Simulation summary

monoclinic Li3BN2 (space group C2/c, No. 15) by r2SCAN+rVV10 → energy above competing phases 18 meV/atom
LiBiO2 (space group Pmn21) by r²SCAN → density-of-states mass of the electrons 0.78 mₑ, electron mass in the lightest direction 0.20 mₑ, electron mass in the heaviest direction 2.11 mₑ, electrons' distance to the next band at their edge 0.17 eV, density-of-states mass of the holes 2.93 mₑ, hole mass in the lightest direction 0.36 mₑ
cubic Ra2YSbO6 (space group Fm-3m, No. 225) by r²SCAN → volume 15.5 Å³ per atom
orthorhombic CsLa2CuTeS3 (space group Cmcm, No. 63) by HSE → calculated least direct gap 2.39 eV
tetragonal La3Ge2S3 (space group I4/mmm, No. 139) by a learned potential, on a structure that the potential relaxed and DFT didn't → volume by a learned potential, on a structure that it relaxed and DFT didn't 24.71 Å³ per atom, formation energy by a learned potential, on a structure that it relaxed and DFT didn't -1.813 eV per atom, energy above rivals by a learned potential, on a structure that it relaxed and DFT didn't 36 meV per atom
monoclinic BaSrMg2Se4 (space group Cm, No. 8) by r2SCAN+rVV10 → net moment 0.00 μB per atom
Rb2NbSbO6 (space group P21/m) by r²SCAN → energy of formation -2.18 eV per atom
hexagonal InGaO3 (space group P63/mmc) by r2SCAN+rVV10 → energy of formation -2.03 eV per atom
monoclinic Ca5As6P2 (space group C2/m, No. 12) by r²SCAN → static permittivity 16.3
tetragonal Hf2Mo3Zn (space group P4/mmm, No. 123) by r²SCAN → volume 17.2 Å³ per atom
Li2Tl2SiO4 (space group P21) by r²SCAN → volume 15.7 Å³ per atom
AgAlS2 (space group P-4m2) by r2SCAN+rVV10 → net moment 0.00 μB per atom
cubic ErSc3O6 (space group Ia-3, No. 206) by r²SCAN → energy of formation -3.87 eV per atom
hexagonal Ca3Au5 (space group P-62m, No. 189) by GGA-PBEsol → calculated band gap 0.00 eV
cubic AgSn3P4 (space group Pm-3m, No. 221) by r²SCAN → net moment 0.00 μB per atom
trigonal Sr2C6P (space group P-3m1, No. 164) by isotropic Eliashberg theory in PBEsol → superconducting temperature by isotropic Eliashberg theory 0.0 K